Crystal & Space group & System & Method & Calculated band-gap energy [eV] & measured \\
\hline
monoclinic ZrWO$_{5}$ & No. 6 & - & GW (G0W0@PBE) & 1.93 & - \\
LaYAl2O6 & P4/mmm & - & GW (G0W0@PBE) & 4.61 & - \\
rhombohedral Ba$_{2}$F$_{3}$Cl & No. 160 & on the lattice of Sr2F3Cl & HSE06@PBE & 7.73 & - \\
rock-salt lead monotelluride & - & +1% biaxial strain in the (001) plane & LDA & 0.59 & unstrained PbTe (rock-salt, Fm-3m): band gap 0.3 eV \\
MgCdZn2S4 & P3m1 & - & HSE06@PBE & 2.58 & - \\
BaSrCoNiO5 & Pmmm & -4.5% biaxial strain in the (100) plane & PBE & 0.00 & - \\
CdZnS2 & R3m & - & HSE06@PBE & 2.22 & - \\
monoclinic SnGeSi$_{4}$O$_{12}$ & No. 5 & at 4 GPa & HSE06@PBE & 5.68 & - \\
AuS & P63mc & - & PBEsol & 0.00 & - \\
orthorhombic SnSi$_{3}$C$_{2}$Ge$_{2}$ & No. 35 & at 5 GPa & PW91 & 0.00 & - \\
SrCd2F6 & P-3m1 & - & HSE06@PBE & 5.79 & - \\
monoclinic ZnSiSe$_{3}$ & No. 8 & - & HSE06@PBE & 1.18 & - \\
orthorhombic AuCuSn$_{2}$ & No. 51 & +1.5% uniaxial strain along [010] & PBE+rVV10L & 0.00 & - \\
cassiterite (tin(IV) oxide) & - & - & GW (G0W0@PBEsol) & 2.03 & band gap 3.5 eV (n-type electrode) \\
tetragonal InGa$_{2}$AsSb$_{2}$ & No. 119 & -0.5% uniaxial strain along [100] & MS2 & 0.00 & - \\
D019 yttrium trialuminide & No. 194 & -3.6% biaxial strain in the (0001) plane & LDA & 0.00 & - \\
Cs2NaLaCl6 & Fm-3m & on the lattice of Cs2NaInCl6 & PBEsol & 5.17 & - \\
trigonal CaMg$_{2}$Sb$_{2}$ & No. 164 & - & GW (G0W0@LDA) & 1.43 & - \\
monoclinic Y$_{2}$CdZrO$_{6}$ & No. 14 & - & LDA & 1.95 & - \\
rhombohedral ZnSnSeTe & No. 160 & - & PBE & 0.38 & - \\
orthorhombic GeSi$_{5}$ & No. 51 & at 3 GPa & GFN1-xTB (tight binding) & 0.36 & - \\
w-aluminium nitride & - & - & GW (G0W0@LDA) & 5.92 & band gap 6.0 eV (hexagonal) \\
hexagonal LiPt$_{2}$Sn & No. 194 & -0.75% biaxial strain in the (0001) plane & SCAN & 0.00 & - \\
ZnGeO2 & Cmc21 & on the lattice of SnGeO2 & HSE06@PBE & 1.69 & - \\